First-principles data

According to r2SCAN+rVV10, wurtzite Zn₀.₆₇Mg₀.₃₃O doped with Si (4.17% of cation sites), charge-compensated by cation vacancies (4.17% of cation sites) (stress-free, one quasi-random Zn28Mg16Si2O48 cell, single domain) (remark: not checked against measurements) has a piezoelectric constant e33 of 1.51 C/m², a piezoelectric constant e31 of -0.55 C/m², a piezoelectric constant e15 of -0.44 C/m² and a piezoelectric constant e31,f of a clamped film of -1.41 C/m². At the r²SCAN level, Ca and Zr co-doped wurtzite GaN (16.7% and 16.7% of cation sites, respectively) ((0001) film at +2% biaxial strain, one quasi-random Ga32Ca8Zr8N48 cell, single domain) (remark: not checked against measurements) shows a piezoelectric constant e33 of 1.83 C/m², a piezoelectric constant e31 of -0.35 C/m², a piezoelectric constant e15 of -0.15 C/m² and a piezoelectric constant e31,f of a clamped film of -1.32 C/m². According to GGA-PBEsol, Hf₀.₅Zr₀.₅O₂:(Al,Ta) in the polar Pca2₁ phase, on 6.25% and 6.25% of cation sites respectively ((001) film at 0% biaxial strain, one quasi-random Hf14Zr14Al2Ta2O64 cell, single domain, axis 1 the long one and 3 along the polarization as counted from fluorite) (remark: not checked against measurements) has a piezoelectric constant e33 of -1.55 C/m², a piezoelectric constant e31 of -2.18 C/m², a piezoelectric constant e32 of -1.73 C/m², a piezoelectric constant e15 of -0.38 C/m² and a piezoelectric constant e24 of 0.77 C/m². At the HSE level, Pca2₁ HfO₂ with 18.8% Ho on cation sites, compensated by vacancies on 4.69% of O sites (stress-free, one quasi-random Hf26Ho6O61 cell, single domain, axis 1 the long one and 3 along the polarization as counted from fluorite) (remark: not checked against measurements; the polar phase is strongly distorted) shows a piezoelectric constant e33 of -0.10 C/m², a piezoelectric constant e31 of 0.23 C/m², a piezoelectric constant e32 of -0.13 C/m², a piezoelectric constant e15 of 0.22 C/m² and a piezoelectric constant e24 of 0.60 C/m².